harmonic transition-state theory on r2SCAN+rVV10//rev-vdW-DF2 gives the surface reaction cyclo[CH2CHCHCHCHCH](ads) → C6H6(ads) + H(ads) on Rh(111) (remark: the same calculation in rev-vdW-DF2 missed its lab check on barriers; the slab's lower magnetic state isn't used) a log10 of the forward rate constant in s⁻¹ (200 °C) of 10.4, a log10 of the forward rate constant in s⁻¹ (300 °C) of 10.9, a log10 of the forward rate constant in s⁻¹ (400 °C) of 11.2 and a log10 of the backward rate constant in s⁻¹ (300 °C, per site at unit coverages) of 4.3.

harmonic transition-state theory on RPBE//rev-vdW-DF2 gives the reaction Ti(N(CH3)2)3(NH2)(Cp)* → Ti(N(CH3)2)3Cp(NH)* + H* on N/Ti-terminated TiN(100) a log10 of the forward rate constant in s⁻¹ (200 °C) of 0.8, a log10 of the forward rate constant in s⁻¹ (300 °C) of 2.8, a log10 of the forward rate constant in s⁻¹ (400 °C) of 4.3 and a log10 of the backward rate constant in s⁻¹ (300 °C, per site at unit coverages) of 6.4.